Computed values

r2SCAN+rVV10 run on Rb3TlBi4Se8 [R-3m, rhombohedral] finished: formation energy = -0.8 eV/atom
DFT-r2SCAN run on Ca3Be4P4F2 [I4/mmm, tetragonal] finished: formation energy = -1.6 eV/atom
DFT-r2SCAN run on ordered In2Se1.5S1.5 [I4_1md, tetragonal] finished: formation energy = -0.7 eV/atom
r2SCAN+U run on CuAu2V3O12 [C2/c, monoclinic] finished: formation energy = -1.4 eV/atom
DFT-r2SCAN run on AgSbSiO5 [C2/c, monoclinic] finished: formation energy = -1.8 eV/atom
DFT-r2SCAN run on KNiGa4Ge2 [P4/mmm, tetragonal] finished: formation energy = -0.2 eV/atom
DFT-r2SCAN run on LaPd6Sn [P4/mmm, tetragonal] finished: formation energy = -0.6 eV/atom
DFT-r2SCAN run on ScIrH6 [R-3m] finished: formation energy = -0.3 eV/atom
DFT-PBEsol run on NdNiGe [Pnma, orthorhombic] finished: formation energy = -0.7 eV/atom
r2SCAN+rVV10 run on HfPd2 [P6_222, hexagonal] finished: formation energy = -0.8 eV/atom
DFT-r2SCAN run on Zr15N16 [P-6m2, hexagonal] finished: formation energy = -1.9 eV/atom
DFT-HSE06 run on Ag2ZrO3 [C2/m, monoclinic] finished: formation energy = -1.8 eV/atom
DFT-r2SCAN run on Cu24Al7Sn [I4/mmm, tetragonal] finished: formation energy = -0.2 eV/atom
DFT-r2SCAN run on Ta6W7InSb2 [P4/mmm, tetragonal] finished: formation energy = -0.1 eV/atom
HSE06+D3 run on AuAs11S12Br12 [P1, triclinic] finished: formation energy = -0.2 eV/atom
DFT-r2SCAN run on YZrTaN2 [P4/nmm, tetragonal] finished: formation energy = -1.5 eV/atom
DFT-HSE06 run on Mg3WO6 [Ia-3] finished: formation energy = -2.5 eV/atom
DFT-r2SCAN run on Ni3N [P6_322, hexagonal] finished: formation energy = 0.0 eV/atom
r2SCAN+rVV10 run on CaGeAs [P2_1/m, monoclinic] finished: formation energy = -0.8 eV/atom
r2SCAN+rVV10 run on ZnGa2SnN4 [Pc, monoclinic] finished: formation energy = -0.4 eV/atom
r2SCAN+rVV10 run on RbSc15Te16 [P-3m1, trigonal] finished: formation energy = -1.3 eV/atom
r2SCAN+U run on fresnoite-type Rb2V3O8 finished: formation energy = -2.5 eV/atom
DFT-r2SCAN run on Y4Te4S [I4/m] finished: formation energy = -1.8 eV/atom
r2SCAN+rVV10 run on SnIr2Te2S [Pm] finished: formation energy = -0.4 eV/atom